Computed values

HSE06 gives Rb2CaZn2Se2S2 in Cm a V/N of 27.1 A^3/atom.

r2SCAN predicts that TiV3Ru8Ni4 in I4/mmm has a V/N of 12.7 A^3/atom.

optB88-vdW gives RuI3 in R-3 a V/N of 33.6 A^3/atom.

rigid-ion Morse (force field) gives MgZrO3 in R-3 a V/N of 12.0 A^3/atom.

SevenNet-0 (machine-learned potential) predicts that YbPd3Pt2 in Cmmm has a V/N of 18.3 A^3/atom.

BEEF-vdW gives Rb5CuO2Te in P4/mmm a V/N of 35.1 A^3/atom.

SevenNet-l3i5 (machine-learned potential) predicts that MgHgZn2Se4 in Cm has a V/N of 26.3 A^3/atom.

r2SCAN+D3(BJ)-ATM predicts that Y3Sb2Te in P-3m1 has a V/N of 29.4 A^3/atom.